| Crystal | Case | Theory | Remark | Result |
|---|---|---|---|---|
| amorphous indium-zinc oxide (2:1 In:Zn) | In atom (bonded to 5 O; 3.91 Å from the defect) at two interstitial H from a split H2 (charge 0; as one H on metal and a hydroxyl; the metals nearest to either H are Zn at 1.7 Å, In at 2.1 Å, In at 2.6 Å, In at 2.8 Å and In at 2.9 Å) | HSE06 on r2SCAN geometries | such values missed their lab check, which had only other elements; a learned potential made the glass; the sign means little, as η is near 1 | indium-115 quadrupolar coupling C_Q 183 MHz |
| amorphous indium-zinc oxide (5:1 In:Zn) | In atom (bonded to 6 O at 2.12 to 2.37 Å) (the lower in coupling of 2 such), quenched structure 4, no defects | DFT (r2SCAN) | such values missed their lab check, which had only other elements; a learned potential made the glass | indium-115 quadrupolar coupling C_Q -182 MHz; quadrupole asymmetry parameter η 0.85 |
| amorphous indium-gallium oxide (2:1 In:Ga) | In atom (bonded to 4 O; 3.56 Å from the defect) at an O vacancy with one H 2.6 Å away (charge -1; as H on metal; the missing O was bonded to 3 In and 1 Ga; the metals nearest to the vacant site are In at 1.7 Å, Ga at 2.2 Å, In at 2.2 Å, Ga at 2.5 Å and Ga at 3.5 Å) | DFT (r2SCAN) | such values missed their lab check, which had only other elements; a learned potential made the glass; metals trap two of the electrons, and in HSE06 such forms are almost never as stable as charge +1 | indium-115 quadrupolar coupling C_Q 93 MHz; quadrupole asymmetry parameter η 0.87 |